First-principles data

Crystal & Space group & System & Theory & Remark & Result \\
\hline
monoclinic HfO$_{2}$ & - & Au at an interstitial site, in the q = +1 charge state & DFT (r2SCAN) & such values missed their lab check, which had only other elements; the frozen core may make Hf's shifts 10 to 20% too large & initial-state Hf 4f BE shift vs. pristine bulk (one atom at 2.7 Å from the defect center, lower-valued of 2 distinct environments there) 0.25 eV; initial-state Hf 4f core-level shift (CLS, binding-energy scale) from pristine bulk for one atom in the shell 2.7 Å from the defect center, higher in value of the shell's 2 site classes 0.40 eV; ΔE$_{B}$(Hf 4f) relative to the perfect crystal (initial state, mean of 2 atoms 2.8 Å from the defect centre) 0.32 eV; ΔE$_{B}$(Hf 4f) w.r.t. perfect bulk (initial-state approx., 1 atom, 3.0 Å from defect center) 0.27 eV; ΔE$_{B}$(Hf 4f) w.r.t. perfect bulk (initial-state approx., 1 atom, 3.1 Å from defect center) 0.38 eV \\
HfZrO4 & Pc & Al on Hf's site next to interstitial H, polar orthorhombic phase, Hf and Zr in alternate (001) planes, charge -2 & DFT (r2SCAN) & such values missed their lab check, which had only other elements & ΔE$_{B}$(Hf 4f) w.r.t. perfect bulk (initial-state approx., 1 atom, 2.5 Å from defect center) -0.04 eV; ΔE$_{B}$(Zr 3d) w.r.t. perfect bulk (initial-state approx., 1 atom, 2.6 Å from defect center) -0.43 eV; ΔE$_{B}$(Hf 4f) w.r.t. perfect bulk (initial-state approx., 1 atom, 2.8 Å from defect center) -0.43 eV; ΔE$_{B}$(Zr 3d) w.r.t. perfect bulk (initial-state approx., 1 atom, 3.3 Å from defect center) -0.42 eV; ΔE$_{B}$(Hf 4f) w.r.t. perfect bulk (initial-state approx., 1 atom, 3.7 Å from defect center) -0.11 eV \\